Relaxed structures from a DFT study of S on O's site next to a vacancy of O in Ga2O3 (C2/m)

They can include metastable forms and reference structures, such as a clean host or a free molecule. Learned potentials proposed many of the starting structures, and made any amorphous part.

A periodic cell (Ga68O100S, charge +2), relaxed in HSE06:
169
Lattice="-3.3507 -4.5598 -11.2842 -1.3888 -12.1593 5.641 -10.8679 6.0797 -5.6454" pbc="T T T"
Ga -13.534 1.515 -15.268
O -13.068 -4.559 -13.497
O -13.058 -1.528 -13.519
O -13.055 1.513 -13.508
Ga -10.189 -3.039 -12.944
Ga -10.147 0.011 -12.948
O -9.189 -4.56 -12.647
O -9.182 -1.527 -12.642
Ga -13.427 -3.036 -12.352
Ga -13.355 -0.027 -12.369
Ga -13.414 -6.071 -12.334
O -11.537 -3.026 -11.66
O -11.502 0.01 -11.662
O -11.531 -6.084 -11.645
O -5.353 -4.578 -11.549
O -7.378 -6.099 -11.035
O -13.572 -1.503 -10.952
O -13.597 -7.608 -10.914
O -13.583 -4.557 -10.936
O -7.38 -3.131 -10.844
Ga -5.464 -6.289 -10.49
Ga -5.497 -2.867 -10.454
Ga -11.653 1.508 -10.284
Ga -11.684 -10.63 -10.217
Ga -11.719 -7.601 -10.224
Ga -11.715 -4.544 -10.248
Ga -11.679 -1.524 -10.249
O -9.789 -7.61 -9.959
O -9.801 -4.524 -9.968
Ga -8.844 -6.067 -9.876
O -3.685 -6.074 -9.891
O -9.761 -1.523 -9.918
O -9.756 1.515 -9.921
Ga -8.76 -9.104 -9.612
Ga -8.778 -3.037 -9.585
Ga -8.771 -0.005 -9.627
O -5.804 -7.645 -9.181
O -12.013 -12.152 -9.069
O -12.022 -9.111 -9.06
O -12.02 -6.069 -9.082
O -12.038 -3.029 -9.089
O -5.887 -1.529 -9.129
O -12.036 0.009 -9.109
O -12.036 3.02 -9.14
S -7.717 -5.922 -8
O -8.32 -12.144 -7.876
O -8.283 0.026 -7.86
O -8.296 -9.117 -7.837
O -8.313 -2.962 -7.813
Ga -5.5 -7.59 -7.357
Ga -11.507 3.012 -7.4
Ga -5.44 -10.63 -7.311
Ga -11.515 -9.101 -7.306
Ga -11.557 -6.069 -7.312
Ga -11.571 -3.022 -7.319
Ga -5.486 -1.538 -7.335
Ga -11.57 -0.001 -7.333
O -4.43 -6.095 -7.1
O -4.449 -3.058 -7.1
O -10.553 1.5 -7.054
O -4.449 -12.147 -7.023
O -10.549 -10.63 -7.01
O -4.472 -9.095 -7.048
O -10.518 -7.567 -7.041
O -10.57 -4.543 -7.032
O -10.576 -1.509 -7.025
O -10.592 4.547 -7.003
Ga -8.679 -13.639 -6.749
Ga -8.644 -10.642 -6.701
Ga -2.486 -3.03 -6.728
Ga -8.662 -1.455 -6.681
Ga -8.651 1.534 -6.694
Ga -8.641 -7.654 -6.591
Ga -5.208 -4.585 -6.6
Ga -8.716 -4.423 -6.583
O -6.778 -13.639 -6.093
O -6.776 -10.639 -6.002
O -12.883 -9.124 -6.034
O -12.9 -6.092 -6.018
O -6.77 -1.517 -5.988
O -6.774 1.534 -5.997
O -6.739 -7.631 -5.938
O -6.786 -4.494 -5.784
O -8.819 -12.175 -5.295
O -8.819 -9.121 -5.261
O -8.833 -6.073 -5.25
O -2.744 -4.558 -5.333
O -2.694 -1.532 -5.32
O -8.819 0.006 -5.288
O -8.837 3.053 -5.279
O -8.849 -3.015 -5.232
Ga -6.952 -12.101 -4.591
Ga -6.91 -9.106 -4.575
Ga -13.067 -7.601 -4.626
Ga -6.924 0.021 -4.608
Ga -6.941 3.048 -4.582
Ga -6.992 -6.063 -4.466
Ga -6.968 -3.013 -4.483
O -5.048 -12.158 -4.286
O -5.014 -9.116 -4.263
O -11.163 -7.614 -4.281
O -5.021 -6.03 -4.341
O -11.174 -4.571 -4.277
O -5 -3.062 -4.3
O -11.168 -1.523 -4.275
O -5.019 0.005 -4.269
O -11.146 1.496 -4.315
O -5.096 -15.221 -4.236
Ga -4.075 -13.681 -3.988
Ga -4.044 -10.644 -3.984
Ga -10.165 -9.126 -3.971
Ga -4.045 -7.581 -4.01
Ga -10.195 -6.089 -3.963
Ga -10.21 -3.046 -3.956
Ga -4.028 -1.515 -4.021
Ga -10.16 -0.014 -3.989
Ga -10.186 3.023 -3.997
Ga -3.974 -4.557 -3.926
O -7.287 -10.617 -3.427
O -7.28 -7.6 -3.392
O -7.288 -1.486 -3.423
O -7.275 1.524 -3.436
O -7.326 -4.541 -3.335
O -3.555 -1.518 -2.251
O -3.59 -13.681 -2.23
O -3.592 -10.655 -2.212
O -9.718 -9.103 -2.199
O -3.604 -7.592 -2.23
O -9.746 -6.079 -2.19
O -3.559 -4.589 -2.185
O -9.744 -3.043 -2.19
O -3.575 1.516 -2.186
Ga -6.822 -10.649 -1.652
Ga -6.847 -1.507 -1.655
Ga -6.82 -7.608 -1.619
Ga -6.829 -4.556 -1.581
O -5.858 -12.19 -1.397
O -5.835 -9.131 -1.358
O -5.834 -6.079 -1.368
O -5.833 -3.021 -1.383
O -11.994 -4.558 -1.345
Ga -3.943 -12.166 -1.062
Ga -3.925 -9.126 -1.075
Ga -3.927 -3.058 -1.113
Ga -3.934 -0.012 -1.079
Ga -10.052 -7.597 -1.031
Ga -3.935 -6.107 -1.031
Ga -10.065 -4.561 -1.034
O -2.007 -3.109 -0.484
O -2.046 -9.127 -0.384
O -2.035 -6.103 -0.376
O -8.17 -7.59 -0.34
O -8.193 -4.561 -0.33
O -4.092 -7.607 0.343
O -4.092 -10.659 0.353
O -10.238 -6.078 0.373
O -4.082 -4.556 0.354
Ga -2.213 -10.659 1.02
Ga -2.203 -7.624 1.025
Ga -2.188 -4.652 1.02
O -6.412 -9.117 1.39
O -6.413 -6.057 1.372
Ga -5.434 -7.584 1.635
Ga -5.42 -10.635 1.661
O -2.551 -12.174 2.206
O -2.551 -9.138 2.172
O -2.557 -6.116 2.2
Ga -2.051 -9.102 3.917
Ga -2.073 -12.168 3.97

A periodic cell (Ga68O100S, charge +3, net moment 1 μB), relaxed in HSE06:
169
Lattice="-3.3507 -4.5598 -11.2842 -1.3888 -12.1593 5.641 -10.8679 6.0797 -5.6454" pbc="T T T"
Ga -13.51 1.525 -15.255
O -13.077 -4.552 -13.472
O -13.407 -1.515 -13.52
O -13.055 1.528 -13.479
Ga -10.169 -0.019 -12.961
Ga -10.168 -3.038 -12.944
O -9.175 -1.526 -12.661
O -9.189 -4.553 -12.639
Ga -13.439 -6.079 -12.317
Ga -13.402 -3.106 -12.243
Ga -13.387 0.078 -12.248
O -5.366 -4.561 -11.685
O -11.528 -3.026 -11.657
O -11.524 -0.036 -11.67
O -11.523 -6.068 -11.627
O -7.409 -6.084 -11.024
O -13.589 -7.588 -10.921
O -13.576 -4.567 -10.896
O -7.43 -3.067 -10.922
O -13.577 -1.525 -10.912
Ga -5.519 -6.026 -10.369
Ga -11.696 -10.658 -10.25
Ga -11.727 -7.617 -10.231
Ga -11.678 -4.581 -10.224
Ga -5.538 -3.041 -10.242
Ga -11.666 -1.535 -10.226
Ga -11.667 1.528 -10.226
O -9.805 -7.652 -9.899
O -3.637 -6.101 -9.879
O -9.75 -4.596 -9.871
O -9.748 -1.555 -9.905
O -9.747 1.517 -9.932
Ga -8.813 -6.139 -9.849
Ga -8.792 -9.169 -9.62
Ga -8.747 -3.067 -9.596
Ga -8.784 -0.021 -9.632
O -12.057 -12.182 -9.088
O -12.065 -9.151 -9.095
O -5.858 -7.554 -9.121
O -12.037 -6.09 -9.082
O -5.837 -4.567 -9.11
O -11.99 -3.064 -9.078
O -5.917 -1.551 -9.065
O -11.982 -0.002 -9.089
O -11.99 3.047 -9.088
O -8.296 -12.22 -7.871
S -7.585 -6.423 -7.9
O -8.326 0.003 -7.857
O -8.374 -9.235 -7.824
Ga -4.555 -7.583 -7.837
O -8.314 -3.059 -7.801
Ga -5.441 -13.665 -7.307
Ga -5.49 -10.609 -7.304
Ga -11.647 -9.182 -7.329
Ga -11.613 -6.073 -7.317
Ga -5.487 -4.573 -7.299
Ga -11.537 -3.057 -7.304
Ga -5.452 -1.537 -7.292
Ga -11.541 -0.005 -7.313
Ga -11.541 3.042 -7.324
O -10.664 -7.63 -7.058
O -4.486 -12.127 -7.01
O -10.587 -10.654 -7.007
O -10.518 -4.607 -7.041
O -4.477 -3.062 -6.995
O -10.564 -1.531 -7.01
O -10.565 1.524 -6.995
O -10.557 4.561 -7.017
O -4.474 -9.132 -6.925
O -4.449 -6.036 -6.918
Ga -8.661 -13.724 -6.692
Ga -8.665 -10.758 -6.715
Ga -2.563 -3.023 -6.69
Ga -8.666 -1.473 -6.68
Ga -8.645 1.521 -6.72
Ga -8.894 -7.803 -6.647
Ga -8.705 -4.403 -6.486
O -6.778 -13.692 -5.998
O -6.807 -10.621 -5.965
O -12.926 -9.137 -5.998
O -12.912 -6.072 -6.012
O -6.797 -1.5 -5.989
O -6.779 1.518 -5.984
O -6.796 -4.507 -5.919
O -8.829 -12.171 -5.29
O -8.776 -6.101 -5.307
O -2.7 -1.52 -5.29
O -8.852 0.034 -5.272
O -8.778 3.046 -5.342
O -8.763 -9.057 -5.234
O -2.695 -4.552 -5.248
O -8.854 -2.982 -5.213
Ga -6.949 -12.222 -4.583
Ga -13.076 -7.596 -4.611
Ga -6.93 -2.948 -4.552
Ga -6.963 0.043 -4.576
Ga -6.907 3.043 -4.607
Ga -6.965 -9.284 -4.427
Ga -6.976 -5.909 -4.423
O -5.021 -15.205 -4.277
O -5.053 -12.166 -4.258
O -5.079 -9.132 -4.288
O -11.137 -7.592 -4.326
O -5.083 -6.064 -4.293
O -11.138 -4.546 -4.318
O -11.18 -1.484 -4.267
O -5.049 0.017 -4.261
O -5.04 -3.023 -4.247
O -11.199 1.567 -4.216
Ga -10.087 3.042 -4.119
Ga -4.053 -13.68 -3.973
Ga -4.065 -10.65 -3.974
Ga -10.194 -9.115 -3.968
Ga -4.091 -7.598 -4.011
Ga -10.184 -6.067 -3.99
Ga -4.061 -4.55 -3.989
Ga -4.045 -1.499 -4.008
Ga -10.184 0.023 -3.961
Ga -10.221 -3.003 -3.931
O -7.221 -7.59 -3.533
O -7.339 -10.737 -3.36
O -7.34 -4.451 -3.351
O -7.31 -1.464 -3.419
O -7.331 1.56 -3.421
O -3.58 -13.681 -2.205
O -3.592 -10.642 -2.213
O -9.677 -9.109 -2.227
O -3.616 -7.601 -2.24
O -9.688 -6.065 -2.233
O -3.597 -4.569 -2.221
O -9.732 -3.021 -2.181
O -3.555 -1.515 -2.25
O -3.565 1.51 -2.222
Ga -6.819 -7.596 -1.688
Ga -6.852 -1.494 -1.656
Ga -6.806 -10.673 -1.597
Ga -6.827 -4.518 -1.585
O -5.832 -12.191 -1.352
O -5.845 -9.123 -1.421
O -5.854 -6.064 -1.414
O -11.96 -4.546 -1.398
O -5.839 -2.999 -1.344
Ga -3.927 -12.161 -1.052
Ga -3.916 -9.121 -1.068
Ga -10.031 -7.578 -1.081
Ga -3.94 -6.094 -1.079
Ga -3.916 -3.032 -1.116
Ga -3.916 0 -1.102
Ga -10.066 -4.553 -1.044
O -2.024 -9.126 -0.381
O -8.154 -7.592 -0.392
O -2.041 -6.077 -0.39
O -2.026 -3.048 -0.389
O -8.191 -4.556 -0.341
O -4.089 -10.632 0.346
O -4.084 -7.597 0.335
O -10.229 -6.096 0.344
O -4.108 -4.55 0.355
Ga -2.232 -4.602 0.943
Ga -2.204 -10.63 1.033
Ga -2.213 -7.597 1.048
O -6.409 -9.13 1.349
O -6.432 -6.115 1.358
Ga -5.417 -10.643 1.648
Ga -5.418 -7.62 1.64
O -2.515 -12.156 2.182
O -2.531 -9.117 2.194
O -2.562 -6.049 2.192
Ga -2.057 -12.152 3.95

A periodic cell (Ga68O100S, charge +1, net moment 1 μB), relaxed in HSE06:
169
Lattice="-3.3507 -4.5598 -11.2842 -1.3888 -12.1593 5.641 -10.8679 6.0797 -5.6454" pbc="T T T"
Ga -13.515 1.529 -15.259
O -13.06 -4.57 -13.483
O -13.451 -1.523 -13.515
O -13.064 1.524 -13.484
Ga -10.168 -3.047 -12.954
Ga -10.172 -0.02 -12.952
O -9.186 -4.562 -12.667
O -9.182 -1.533 -12.66
Ga -13.423 -6.093 -12.332
Ga -13.403 -3.109 -12.267
Ga -13.405 0.066 -12.266
O -5.371 -4.561 -11.678
O -11.538 -3.016 -11.68
O -11.538 -0.034 -11.677
O -11.519 -6.078 -11.644
O -7.413 -6.084 -11.029
O -13.575 -7.594 -10.924
O -13.564 -4.577 -10.902
O -7.435 -3.06 -10.922
O -13.58 -1.522 -10.917
Ga -5.527 -6.057 -10.332
Ga -11.689 -10.653 -10.23
Ga -11.706 -7.621 -10.235
Ga -11.688 -4.58 -10.227
Ga -5.535 -3.033 -10.245
Ga -11.684 -1.529 -10.237
Ga -11.687 1.527 -10.236
O -9.796 -7.646 -9.938
O -3.618 -6.08 -9.932
O -9.78 -4.561 -9.944
O -9.772 -1.54 -9.92
O -9.782 1.505 -9.921
Ga -8.824 -6.11 -9.835
Ga -8.769 -9.144 -9.606
Ga -8.768 -3.053 -9.612
Ga -8.793 -0.016 -9.632
O -5.734 -7.618 -9.19
O -12.06 -12.184 -9.074
O -12.05 -9.14 -9.078
O -12.017 -6.096 -9.078
O -5.81 -4.555 -9.115
O -12.012 -3.053 -9.086
O -5.896 -1.526 -9.077
O -12.014 -0.001 -9.095
O -12.016 3.047 -9.102
O -8.313 -12.203 -7.854
S -7.801 -6.179 -7.867
O -8.321 0.008 -7.863
O -8.349 -9.203 -7.819
O -8.323 -3.011 -7.832
Ga -4.682 -7.599 -7.744
Ga -5.438 -13.678 -7.305
Ga -5.494 -10.64 -7.308
Ga -11.605 -9.155 -7.311
Ga -11.577 -6.08 -7.305
Ga -5.515 -4.57 -7.294
Ga -11.56 -3.04 -7.308
Ga -5.442 -1.528 -7.302
Ga -11.554 0.003 -7.321
Ga -11.544 3.044 -7.343
O -4.468 -12.149 -7.016
O -10.592 -10.659 -7.007
O -10.617 -7.624 -7.021
O -10.566 -4.569 -7.024
O -4.474 -3.058 -7.012
O -10.576 -1.517 -7.021
O -10.564 1.524 -7.031
O -10.558 4.559 -7.029
O -4.462 -9.178 -6.915
O -4.463 -6.025 -6.909
Ga -8.662 -13.71 -6.684
Ga -8.675 -10.717 -6.693
Ga -2.564 -3.027 -6.699
Ga -8.664 -1.488 -6.691
Ga -8.649 1.517 -6.714
Ga -8.789 -7.75 -6.594
Ga -8.69 -4.469 -6.586
O -6.776 -13.694 -6.002
O -6.804 -10.668 -5.986
O -12.925 -9.134 -6.009
O -12.907 -6.081 -6.011
O -6.782 -1.497 -6
O -6.772 1.523 -6.001
O -6.763 -4.479 -5.89
O -8.839 -12.181 -5.283
O -2.705 -4.551 -5.259
O -8.85 -3.013 -5.256
O -2.703 -1.516 -5.301
O -8.831 0.011 -5.29
O -8.794 3.038 -5.318
O -8.843 -9.138 -5.247
O -8.817 -6.09 -5.215
Ga -6.944 -12.179 -4.59
Ga -13.079 -7.595 -4.616
Ga -6.931 -2.995 -4.569
Ga -6.946 0.021 -4.603
Ga -6.917 3.039 -4.602
Ga -6.951 -9.169 -4.524
Ga -6.988 -5.986 -4.454
O -5.012 -15.193 -4.285
O -5.035 -12.158 -4.266
O -5.044 -9.127 -4.25
O -11.165 -7.601 -4.284
O -5.072 -6.073 -4.252
O -11.163 -4.56 -4.281
O -11.163 -1.517 -4.271
O -5.039 0.019 -4.273
O -11.14 1.503 -4.291
O -5.029 -3.017 -4.247
Ga -10.14 3.03 -4.107
Ga -4.044 -13.673 -3.979
Ga -4.05 -10.643 -3.969
Ga -10.211 -9.129 -3.959
Ga -4.073 -7.594 -3.99
Ga -10.194 -6.08 -3.954
Ga -4.069 -4.553 -3.986
Ga -10.193 -3.039 -3.96
Ga -4.04 -1.498 -4.01
Ga -10.156 -0.015 -3.976
O -7.297 -10.667 -3.41
O -7.276 -7.593 -3.428
O -7.315 -4.49 -3.358
O -7.304 -1.487 -3.439
O -7.32 1.54 -3.434
O -3.554 -1.508 -2.255
O -3.581 -13.679 -2.21
O -3.574 -10.641 -2.203
O -9.7 -9.114 -2.211
O -3.596 -7.596 -2.215
O -9.707 -6.075 -2.195
O -3.593 -4.569 -2.219
O -9.722 -3.041 -2.196
O -3.574 1.516 -2.217
Ga -6.844 -1.509 -1.673
Ga -6.811 -10.651 -1.642
Ga -6.813 -7.598 -1.64
Ga -6.817 -4.534 -1.597
O -5.832 -12.172 -1.37
O -5.831 -9.124 -1.37
O -5.84 -6.069 -1.361
O -11.96 -4.557 -1.388
O -5.829 -3.01 -1.363
Ga -3.924 -12.159 -1.054
Ga -3.916 -9.117 -1.055
Ga -10.037 -7.589 -1.056
Ga -3.931 -6.082 -1.056
Ga -3.904 -3.031 -1.111
Ga -3.909 -0.004 -1.093
Ga -10.059 -4.561 -1.038
O -2.033 -9.117 -0.367
O -8.158 -7.599 -0.351
O -2.035 -6.08 -0.385
O -2.026 -3.046 -0.431
O -8.181 -4.563 -0.341
O -4.085 -10.637 0.356
O -4.083 -7.597 0.357
O -10.218 -6.088 0.362
O -4.091 -4.552 0.361
Ga -2.207 -10.636 1.043
Ga -2.192 -4.593 0.958
Ga -2.203 -7.605 1.052
O -6.414 -9.121 1.37
O -6.426 -6.096 1.383
Ga -5.419 -10.635 1.652
Ga -5.42 -7.607 1.657
O -2.538 -12.16 2.191
O -2.544 -9.121 2.203
O -2.538 -6.07 2.189
Ga -2.067 -12.16 3.958

A periodic cell (Ga68O100S, charge +2), relaxed in HSE06:
169
Lattice="-3.3507 -4.5598 -11.2842 -1.3888 -12.1593 5.641 -10.8679 6.0797 -5.6454" pbc="T T T"
Ga -13.526 1.51 -15.263
O -13.046 -4.568 -13.466
O -13.045 -1.53 -13.487
O -13.063 1.51 -13.493
Ga -10.17 -3.057 -12.92
Ga -10.171 0.006 -12.946
O -9.201 -1.522 -12.667
O -9.194 -4.609 -12.589
Ga -13.43 -6.067 -12.291
Ga -13.404 -3.035 -12.326
Ga -13.368 -0.015 -12.327
O -5.382 -4.565 -11.679
O -11.471 -6.08 -11.597
O -11.511 -3.056 -11.623
O -11.5 -0.002 -11.639
O -7.429 -6.145 -11.146
O -7.476 -3.007 -10.992
O -13.589 -7.594 -10.9
O -13.581 -4.569 -10.913
O -13.546 -1.533 -10.915
Ga -5.499 -6.216 -10.347
Ga -9.007 -6.053 -10.329
Ga -5.574 -2.984 -10.338
Ga -11.66 -10.632 -10.227
Ga -11.729 -7.608 -10.202
Ga -11.727 -4.532 -10.207
Ga -11.656 -1.523 -10.223
Ga -11.669 1.512 -10.241
O -3.645 -6.095 -9.898
O -9.743 -1.544 -9.882
O -9.766 1.508 -9.907
O -9.766 -7.581 -9.83
O -9.785 -4.544 -9.83
Ga -8.729 -9.101 -9.595
Ga -8.715 -3.048 -9.573
Ga -8.775 -0.009 -9.619
O -12.012 -12.143 -9.077
O -12.014 -9.117 -9.059
O -5.902 -7.676 -9.117
O -12.028 -6.072 -9.068
O -12.025 -3.03 -9.056
O -5.919 -1.522 -9.093
O -12.015 0 -9.078
O -11.989 3.044 -9.101
S -6.498 -4.717 -8.93
O -8.317 -12.18 -7.862
O -8.328 -9.109 -7.801
O -8.307 0.037 -7.845
O -8.411 -2.994 -7.749
Ga -5.444 -10.634 -7.303
Ga -11.529 -9.117 -7.301
Ga -5.437 -7.602 -7.345
Ga -11.549 -6.074 -7.308
Ga -11.546 -3.022 -7.294
Ga -5.455 -1.534 -7.318
Ga -11.572 0.015 -7.302
Ga -11.522 3.046 -7.335
O -10.507 -7.577 -7.053
Ga -5.371 -4.572 -7.054
O -4.459 -12.153 -7.009
O -10.555 -10.64 -7.003
O -4.454 -9.116 -7.012
O -4.414 -6.115 -6.962
O -10.53 -4.565 -7.039
O -4.426 -3.028 -6.972
O -10.586 -1.495 -6.976
O -10.564 1.524 -7.016
O -10.558 4.571 -7.014
Ga -8.694 -13.692 -6.714
Ga -8.652 -10.697 -6.698
Ga -2.496 -3.038 -6.706
Ga -8.676 -1.427 -6.666
Ga -8.661 1.545 -6.671
Ga -8.718 -7.771 -6.476
Ga -8.751 -4.35 -6.44
O -6.835 -7.508 -6.086
O -6.784 -13.677 -6.028
O -6.785 -10.623 -5.993
O -12.874 -9.11 -6.02
O -12.883 -6.081 -6.023
O -6.782 -1.523 -5.999
O -6.773 1.528 -5.989
O -6.837 -4.54 -5.895
O -8.862 -6.06 -5.381
O -8.828 -12.159 -5.287
O -2.684 -4.554 -5.285
O -2.672 -1.518 -5.316
O -8.829 0.024 -5.27
O -8.819 3.048 -5.262
O -8.825 -9.159 -5.196
O -8.857 -2.97 -5.161
Ga -6.96 -12.156 -4.588
Ga -13.055 -7.597 -4.616
Ga -6.931 -6.067 -4.567
Ga -6.929 0.029 -4.615
Ga -6.939 3.047 -4.571
Ga -6.925 -9.159 -4.539
Ga -6.938 -3.02 -4.533
O -5.055 -12.168 -4.279
O -5.033 -9.112 -4.287
O -11.127 -7.601 -4.306
O -5.026 -6.079 -4.283
O -11.14 -4.547 -4.289
O -5.031 -3.057 -4.262
O -5.03 0.001 -4.278
O -11.156 1.51 -4.266
O -5.086 -15.231 -4.248
O -11.18 -1.499 -4.237
Ga -4.035 -1.523 -4.065
Ga -4.089 -13.697 -3.983
Ga -4.068 -10.65 -3.982
Ga -4.026 -7.6 -3.986
Ga -10.18 -6.071 -3.975
Ga -4.017 -4.571 -3.99
Ga -10.163 0.002 -3.958
Ga -10.161 3.023 -3.972
Ga -10.202 -9.136 -3.921
Ga -10.225 -3.011 -3.891
O -7.289 -7.595 -3.46
O -7.305 -1.49 -3.46
O -7.283 -10.654 -3.413
O -7.309 -4.561 -3.395
O -7.261 1.513 -3.416
O -3.538 -1.538 -2.311
O -3.585 1.521 -2.253
O -3.582 -13.687 -2.229
O -3.591 -10.646 -2.22
O -9.702 -9.1 -2.176
O -3.589 -7.603 -2.21
O -9.702 -6.064 -2.211
O -3.576 -4.593 -2.223
O -9.696 -3.019 -2.151
Ga -6.833 -7.604 -1.666
Ga -6.89 -1.521 -1.719
Ga -6.819 -10.654 -1.64
Ga -6.836 -4.564 -1.625
O -5.84 -12.181 -1.377
O -5.841 -9.122 -1.395
O -5.845 -6.084 -1.377
O -11.958 -4.545 -1.37
O -5.864 -3.017 -1.345
Ga -3.896 -3.066 -1.162
Ga -3.872 -0.016 -1.179
Ga -3.92 -12.167 -1.072
Ga -3.924 -9.126 -1.064
Ga -10.04 -7.579 -1.025
Ga -3.941 -6.1 -1.037
Ga -10.054 -4.557 -1.024
O -2.027 -9.131 -0.367
O -8.161 -7.579 -0.357
O -2.046 -6.085 -0.358
O -2.016 -3.064 -0.414
O -8.17 -4.547 -0.326
O -4.083 -10.648 0.335
O -4.094 -4.562 0.342
O -4.09 -7.613 0.351
O -10.221 -6.066 0.368
Ga -2.201 -10.641 1.026
Ga -2.214 -7.613 1.048
Ga -2.202 -4.624 1.035
O -6.418 -9.107 1.353
O -6.395 -6.048 1.392
Ga -5.433 -10.63 1.614
Ga -5.431 -7.589 1.647
O -2.507 -12.159 2.185
O -2.535 -9.135 2.195
O -2.581 -6.105 2.214
Ga -2.058 -12.149 3.959
Ga -2.088 -9.112 3.966

A periodic cell (Ga68O100S), relaxed in HSE06:
169
Lattice="-3.3507 -4.5598 -11.2842 -1.3888 -12.1593 5.641 -10.8679 6.0797 -5.6454" pbc="T T T"
Ga -13.539 1.515 -15.263
O -13.053 -4.567 -13.48
O -13.049 -1.536 -13.488
O -13.073 1.518 -13.488
Ga -10.178 -3.038 -12.954
Ga -10.181 0.01 -12.968
O -9.207 -1.509 -12.682
O -9.192 -4.553 -12.65
Ga -13.404 -6.073 -12.301
Ga -13.391 -3.054 -12.313
Ga -13.357 -0.017 -12.324
O -5.395 -4.563 -11.665
O -11.521 -6.078 -11.63
O -11.495 -3.056 -11.633
O -11.503 -0.004 -11.648
O -7.48 -6.167 -10.958
O -7.476 -2.989 -10.977
O -13.573 -7.602 -10.909
O -13.562 -4.555 -10.914
O -13.545 -1.537 -10.908
Ga -5.539 -6.204 -10.347
Ga -5.541 -2.94 -10.329
Ga -11.7 -10.643 -10.243
Ga -11.677 -7.604 -10.225
Ga -11.627 -4.585 -10.223
Ga -11.657 -1.542 -10.227
Ga -11.666 1.511 -10.239
O -9.783 -7.616 -9.957
O -3.651 -6.094 -9.899
O -9.749 -1.555 -9.896
O -9.765 1.506 -9.917
O -9.712 -4.642 -9.843
Ga -8.81 -9.137 -9.672
Ga -8.76 -3.094 -9.597
Ga -8.777 -0.019 -9.632
Ga -8.685 -6.163 -9.378
O -12.044 -12.162 -9.096
O -12.034 -9.127 -9.074
O -5.864 -7.672 -9.097
O -12.036 -6.084 -9.071
O -11.992 -3.061 -9.076
O -5.888 -1.473 -9.087
O -12.011 -0.011 -9.083
O -12.015 3.035 -9.095
S -6.362 -4.6 -8.928
O -8.335 -12.155 -7.852
O -8.328 -9.152 -7.9
O -8.322 0.015 -7.852
O -8.424 -3.012 -7.769
Ga -5.43 -10.641 -7.309
Ga -11.539 -9.11 -7.311
Ga -5.402 -7.603 -7.328
Ga -11.569 -6.085 -7.307
Ga -11.559 -3.032 -7.304
Ga -5.446 -1.517 -7.308
Ga -11.573 0.005 -7.306
Ga -11.55 3.033 -7.33
O -4.443 -12.16 -7.013
O -10.58 -10.64 -7.028
O -4.435 -9.127 -7.012
O -10.555 -7.587 -7.028
Ga -8.595 -7.449 -7.032
O -10.573 -4.565 -7.01
Ga -5.331 -4.556 -7.006
O -10.592 -1.506 -6.985
O -10.573 1.516 -7.022
O -10.588 4.562 -7.016
O -4.393 -6.112 -6.941
O -4.405 -2.998 -6.948
Ga -8.694 -13.671 -6.71
Ga -8.673 -10.616 -6.684
Ga -2.494 -3.026 -6.685
Ga -8.677 -1.46 -6.667
Ga -8.662 1.538 -6.703
Ga -8.741 -4.409 -6.496
O -6.814 -7.528 -6.099
O -6.773 -13.662 -6.028
O -6.769 -10.634 -6.016
O -12.888 -9.116 -6.014
O -12.905 -6.073 -6.014
O -6.78 -1.523 -5.995
O -6.779 1.523 -6.012
O -6.81 -4.53 -5.893
O -8.827 -12.159 -5.289
O -8.816 -9.166 -5.292
O -8.845 -6.008 -5.346
O -2.689 -4.561 -5.269
O -2.683 -1.511 -5.275
O -8.825 0.005 -5.274
O -8.835 3.037 -5.291
O -8.85 -2.984 -5.193
Ga -6.947 -12.116 -4.598
Ga -6.983 -9.105 -4.633
Ga -13.059 -7.601 -4.604
Ga -6.971 -6.067 -4.588
Ga -6.933 0.004 -4.593
Ga -6.945 3.039 -4.609
Ga -6.943 -3.019 -4.507
O -5.047 -15.196 -4.253
O -5.031 -12.148 -4.277
O -5.056 -9.097 -4.297
O -11.147 -7.608 -4.288
O -5.04 -6.063 -4.272
O -11.16 -4.558 -4.278
O -5.023 -3.051 -4.26
O -11.171 -1.513 -4.253
O -5.025 -0.006 -4.279
O -11.149 1.505 -4.277
Ga -4.047 -13.668 -3.975
Ga -4.056 -10.618 -3.993
Ga -10.147 -9.133 -4.016
Ga -4.049 -7.59 -3.994
Ga -10.171 -6.085 -4.007
Ga -4.018 -4.563 -3.954
Ga -4.031 -1.523 -3.986
Ga -10.161 -0.006 -3.968
Ga -10.164 3.026 -3.98
Ga -10.214 -3.032 -3.921
O -7.309 -7.585 -3.469
O -7.279 -10.616 -3.439
O -7.33 -4.564 -3.403
O -7.273 -1.497 -3.405
O -7.284 1.521 -3.445
O -3.579 -13.668 -2.206
O -3.603 -10.629 -2.215
O -9.725 -9.112 -2.224
O -3.589 -7.598 -2.217
O -9.73 -6.077 -2.224
O -3.572 -4.567 -2.192
O -9.721 -3.039 -2.171
O -3.586 -1.528 -2.213
O -3.586 1.515 -2.215
Ga -6.824 -10.637 -1.668
Ga -6.844 -7.603 -1.684
Ga -6.853 -4.578 -1.643
Ga -6.816 -1.52 -1.62
O -5.841 -12.157 -1.374
O -5.846 -9.111 -1.387
O -5.848 -6.092 -1.389
O -11.976 -4.56 -1.37
O -5.857 -3.064 -1.41
Ga -3.932 -12.151 -1.052
Ga -3.935 -9.115 -1.056
Ga -10.063 -7.598 -1.067
Ga -3.938 -6.089 -1.047
Ga -10.067 -4.567 -1.036
Ga -3.964 -3.046 -1.041
Ga -3.941 -0.015 -1.043
O -2.039 -9.123 -0.369
O -8.183 -7.603 -0.384
O -2.041 -6.095 -0.362
O -8.19 -4.58 -0.354
O -2.024 -3.079 -0.39
O -4.093 -4.595 0.346
O -4.094 -10.638 0.353
O -4.095 -7.611 0.356
O -10.241 -6.084 0.357
Ga -2.207 -10.644 1.032
Ga -2.208 -7.614 1.039
Ga -2.2 -4.617 1.04
O -6.44 -6.104 1.344
O -6.424 -9.125 1.36
Ga -5.432 -10.643 1.656
Ga -5.437 -7.606 1.658
O -2.533 -12.161 2.191
O -2.539 -9.13 2.196
O -2.546 -6.111 2.206
Ga -2.094 -12.158 3.964
Ga -2.078 -9.114 3.965
